Task: estimate the GGA-PBE result for ScLaSi₂O₇ in C2.
Answer: ⟨d⟩ from the La site to its 6 NNs 2.448 Å

Task: estimate the r²SCAN result for LaSc4InN6 in C2/m.
Answer: ⟨d⟩ from the La site to its 6 NNs 2.474 Å

Task: estimate the r²SCAN result for LaTaO4 in P21/c.
Answer: ⟨d⟩ from the La site to its 6 NNs 2.440 Å